With r2SCAN+rVV10, we obtain for the ligand transfer F* + SiCl(CH3)3 → Cl* + SiF(CH3)3, which hands Cl to a top Ga atom (originally bonded to 5 F) on 5-coordinated surface site of GaF$_{3}$ (01$\bar{1}$2) (2.01 nm² surface cell) a transition-state Bader charge of the reacting Ga atom of 2.15 e, a transition-state Bader charge of the reacting F atom of -0.79 e, a transition-state Bader charge of the reacting Si atom of 2.88 e and a transition-state Bader charge of the reacting Cl atom of -0.60 e.